Simulation summary

Crystal	Symmetry	System	Theory	Remark	Result	lab value
orthorhombic HfTiNbN3 (010)	Imm2	thickness t = 6.5 Å	r2SCAN	-	surface energy σ 1.56 J/m^2	-
rock-salt BaTe (110)	-	thickness t = 14.7 Å	PBEsol	-	electron affinity (EA) 2.71 eV	BaTe (cubic, Fm-3m): electron affinity = 1.43 eV (298 K)
monoclinic SnPt2S3Se3	Cm	2D sheet, 1 monolayer	SCAN	doubtful: it includes the strain energy of another functional's geometry	formation enthalpy -0.47 eV/atom	-
NaLi3F4	Pm-3m	-	PBEsol	-	V/N 9.5 Å³/atom	-
orthorhombic PtNi2Al3 (100)	Cmmm	thickness t = 8.3 Å	rev-vdW-DF2	-	D(E) averaged from about 0.2 eV below to about 0.2 eV above E_F 0.441 states/eV per atom	-
rhombohedral InGaAl2O6	R3	silicon atom occupying a gallium lattice site, 1 in every 4 substituted	PBE	-	lattice constant a 5.069 Å; length of lattice vector c 13.63 Å; average of the 6 shortest interatomic distances from the doping site 1.838 Å; volume change per atom -0.172 %	-
rhombohedral Li4CdP2	R-3m	-	PET-MAD-S 1.6 (machine-learned potential)	-	formation enthalpy -0.64 eV/atom	-
RbSn2AsBr2	P-6m2	Te substituting for Br, 1 in 8	HSE06	-	calculated energy of the lowest unoccupied state relative to the highest occupied state 0.000 eV	-